crystal, system, method, remark, result
a-InGaZnO4 (cooling rate 3 K/ps), "O atom (neighbours Ga at 1.84 Å (which has 4 O), Ga at 1.88 Å (4 O), In at 2.09 Å (6 O)), pristine, quenched model 7", r2SCAN, not checked against measurements; a learned potential made the glass, initial-state O 1s core-level binding energy shift relative to the O average in the defect-free film 0.05 eV
"amorphous mixed oxide of indium, gallium and zinc in the atomic proportions 4:1:1", "O atom (bonded to 2 In and 2 Zn; 3.50 Å from the defect) at interstitial H (charge -1; as a hydroxyl; nearest metals In at 2.3 Å, Zn at 2.4 Å, In at 2.6 Å, In at 2.7 Å and In at 3.4 Å)", r2SCAN, "not checked against measurements; a learned potential made the glass; it may ionize in a larger cell; metals trap two of the electrons, and in HSE06 such forms are almost never as stable as charge +1; includes a lasting rearrangement of the glass; without the cell's charged background, about 0.2 eV higher per unit of positive charge; with the core hole its sign may differ", "initial-state O 1s core-level binding energy shift relative to the O average in the defect-free film 0.27 eV; O 1s BE shift (initial state only, same atom, defective minus pristine) -0.23 eV"
amorphous InGaO_x (In/Ga = 1/5), "O atom (bonded to 2 In and 1 Ga; 2.66 Å from the defect) at interstitial H (charge -1; as a hydroxyl; nearest metals Ga at 2.5 Å, In at 2.5 Å, Ga at 2.5 Å, Ga at 2.8 Å and In at 2.9 Å)", r2SCAN, "not checked against measurements; a learned potential made the glass; metals trap two of the electrons, and in HSE06 such forms are almost never as stable as charge +1; without the cell's charged background, about 0.2 eV higher per unit of positive charge; with the core hole its sign may differ", "initial-state O 1s core-level binding energy shift relative to the O average in the defect-free film -0.53 eV; O 1s BE shift (initial state only, same atom, defective minus pristine) -0.25 eV"
"amorphous mixed oxide of indium, gallium and zinc in the atomic proportions 2:1:1", "O atom (bonded to 2 In and 1 Zn; 3.35 Å from the defect) at an O vacancy (charge 0; the missing O was bonded to 1 In, 1 Ga and 1 Zn; nearest metals Ga at 1.5 Å, In at 1.9 Å, Zn at 2.5 Å, Ga at 3.4 Å and Zn at 3.5 Å)", r2SCAN, not checked against measurements; a learned potential made the glass; with the core hole its sign may differ, "initial-state O 1s core-level binding energy shift relative to the O average in the defect-free film -0.37 eV; O 1s BE shift (initial state only, same atom, defective minus pristine) -0.26 eV"
"amorphous mixed oxide of indium, gallium and zinc in the atomic proportions 3:1:2", "O atom (bonded to 2 In and 2 Zn; 3.44 Å from the defect) at interstitial H (charge -1; as H on metal; nearest metals In at 1.8 Å, Ga at 2.2 Å, Zn at 2.3 Å, In at 3.1 Å and In at 3.3 Å)", r2SCAN, "not checked against measurements; a learned potential made the glass; usually not the lowest form at this charge; without the cell's charged background, about 0.2 eV higher per unit of positive charge; with the core hole its sign may differ", "initial-state O 1s core-level binding energy shift relative to the O average in the defect-free film 0.34 eV; O 1s BE shift (initial state only, same atom, defective minus pristine) -0.02 eV"
amorphous-phase Ga2O3, "O atom (bonded to 3 Ga; 2.69 Å from the defect) at interstitial H (charge -1; as a hydroxyl; nearest metals Ga at 2.4 Å, Ga at 2.4 Å, Ga at 2.8 Å, Ga at 3.0 Å and Ga at 3.3 Å)", r2SCAN, "not checked against measurements; a learned potential made the glass; metals trap two of the electrons, and in HSE06 such forms are almost never as stable as charge +1; includes a lasting rearrangement of the glass; without the cell's charged background, about 0.2 eV higher per unit of positive charge; with the core hole its sign may differ", "initial-state O 1s core-level binding energy shift relative to the O average in the defect-free film -0.14 eV; O 1s BE shift (initial state only, same atom, defective minus pristine) -0.18 eV"
amorphous Ga-Zn oxide (Ga:Zn = 1:1), "O atom (bonded to 3 Ga; 3.19 Å from the defect) at an O vacancy holding two H (charge +2; as one H on metal and a hydroxyl; the missing O was bonded to 2 Ga and 2 Zn; nearest metals Ga at 1.8 Å, Zn at 2.6 Å, Zn at 2.9 Å, Ga at 3.0 Å and Zn at 3.1 Å)", r2SCAN, "not checked against measurements; a learned potential made the glass; without the cell's charged background, about 0.2 eV higher per unit of positive charge; with the core hole its sign may differ", "initial-state O 1s core-level binding energy shift relative to the O average in the defect-free film 0.70 eV; O 1s BE shift (initial state only, same atom, defective minus pristine) -0.07 eV"